Calculated properties

When CaLa2O4 (space group Fd-3m, No. 227) is calculated with HSE06, the calculated Eg is 5.3 eV.
When GeIn2Te4 (space group R-3m) is calculated with optB88-vdW, the calculated Eg is 0.0 eV.
We ran HSE06+D3 on tellurium(VI) fluoride (space group Im-3m, No. 229) (at p = 6 GPa) and found that its calculated Eg is 7.4 eV.
When Cd4SnS5 (space group R-3m, No. 166) is calculated with r2SCAN (remark: doubtful: the gap is so narrow that the bands may be crossed or inverted), the calculated Eg is 0.0 eV.
When Zn2GaMg (space group Pmma) is calculated with HSE06, the calculated Eg is 0.0 eV.
When lithium hydroselenide (space group Pmc2_1, No. 26) (lattice fixed to that of LiHS) is calculated with HSE06@PBE, the calculated Eg is 3.4 eV.
When Ta6W5Al (space group Immm, No. 71) is calculated with r2SCAN, the calculated Eg is 0.0 eV.
When Ti4Pd3Au (space group Pm, No. 6) (lattice fixed to that of Zr4Pd3Au) is calculated with r2SCAN, the calculated Eg is 0.0 eV.
We ran HSE06 on MnAu6Ag2 (space group C2/m, No. 12) ((100) plane strained biaxially by -1.2%) and found that its calculated Eg is 0.0 eV.
We ran HSE06 on ordered Hg0.2Zn0.8S0.4Te0.6 (space group Cm, No. 8) and found that its calculated Eg is 1.5 eV.
We ran PBEsol+DMFT on Ca2FeNi3P4 (space group P-4m2, No. 115) (remark: not the ground state) and found that its calculated Eg is 0.0 eV.
When AlYCu2 (space group Fm-3m, No. 225) is calculated with HSE06, the calculated Eg is 0.0 eV.
We ran B3LYP on Ce2HfO6 (space group P-3m1) and found that its calculated Eg is 3.4 eV.
We ran sX-LDA on MgCd3Zn2Se6 (space group Cm, No. 8) ((001) plane strained biaxially by -0.5%) and found that its calculated Eg is 1.7 eV.
When InAl2C (space group R-3m, No. 166) is calculated with PBEsol, the calculated Eg is 0.0 eV.
When C10H14N4O3 (space group P-1, No. 2) (at p = 2 GPa) is calculated with HSE12s, the calculated Eg is 3.2 eV.
We ran HSE06 on CuFe2IO6 (space group R3, No. 146) (remark: not the ground state) and found that its calculated Eg is 1.3 eV.
When ordered Cs0.5Rb1.5PI5 (space group Pmm2, No. 25) is calculated with HSE06, the calculated Eg is 2.5 eV.
When elemental phosphorus (space group R-3m, No. 166) is calculated with MN12-SX, the calculated Eg is 3.1 eV. In experiments on P (black phosphorus, Cmce), the band gap is 0.3 eV (direct).
When Bi2Te3 (space group R-3m) (at 1 GPa) is calculated with r2SCAN, the calculated Eg is 0.0 eV. Experiment gives Bi2Te3 (R-3m) at ambient pressure a band gap of 0.15 eV (0 K).
We ran HSEsol on Ba2YAgO4 (space group P4/mmm) and found that its calculated Eg is 3.2 eV.
We ran vdW-DF2 on Ag2CrGaO4 (space group C2/m, No. 12) and found that its calculated Eg is 0.6 eV.
We ran HISS on Ni3Pd3AgBi (space group Amm2, No. 38) (antiferromagnetic order between adjacent (001) planes) and found that its calculated Eg is 0.0 eV.
When PdCu2In2 (space group R-3m) is calculated with HSE03, the calculated Eg is 0.0 eV.
We ran r2SCAN on C2H6N10O2 (space group P-1, No. 2) and found that its calculated Eg is 3.7 eV.
When In4Al3As4Sb3 (space group R3m, No. 160) (lattice fixed to that of In4Al3P4Sb3) is calculated with PBEsol, the calculated Eg is 0.0 eV.
When Ba4CuO5 (space group I4/m) (on the lattice of Ca4CuO5) is calculated with PBEsol, the calculated Eg is 0.3 eV.
When Li5AgO4 (space group C2/m) is calculated with SCAN, the calculated Eg is 1.8 eV.
We ran PBEsol on Ba3HfTi2O9 (space group Amm2) (-2.25% biaxial strain in the (010) plane, other dimensions held) and found that its calculated Eg is 2.4 eV.
We ran rVV10 on C56H62Sn2 (space group P-1, No. 2) and found that its calculated Eg is 1.3 eV.
We ran revPBE0 on Cu2HgZrS2Te2 (space group C2, No. 5) (uniaxial strain ε = -1.5% along [001]) and found that its calculated Eg is 1.7 eV.
When 1T-Nb2CS2 (space group P-3m1, No. 164) (+1.5% [1-100]/[0001] shear strain) is calculated with mBEEF, the calculated Eg is 0.0 eV. Experiment gives unstrained Nb2CS2 (MXene) a band gap of 0 eV (a metal, no gap).